DFT results

Within HSE06, tetragonal TiZr2Ga2 in P4/mbm is found to have an E_form of -0.63 eV per atom.
Within PBEsol, tetragonal Ti4Co in I4/m is found to have an E_form of -0.17 eV per atom.
trigonal YZn2O6 in P-31m was studied in r2SCAN, where its E_form equals -1.13 eV per atom.
orthorhombic B4AlP3As2 in Imm2 was studied in PET-MAD-S 1.6 (machine-learned potential), where its E_form equals -0.27 eV per atom.
monoclinic Zr8N2O in C2/m was studied in MACE-MPA-0 (machine-learned potential), where its E_form equals -1.15 eV per atom.
Within WC, tetragonal ordered Mg0.5Cd0.5S0.75Se0.25 in P4/mmm is found to have an E_form of -0.96 eV per atom.
orthorhombic FeCoPI in Pmm2 was studied in r2SCAN (remark: doubtful: it includes the strain energy of another functional's geometry), where its E_form equals 0.13 eV per atom.
Within LDA, trigonal Ti6In2O in P-3m1 (remark: doubtful: it includes the strain energy of another functional's geometry) is found to have an E_form of -0.89 eV per atom.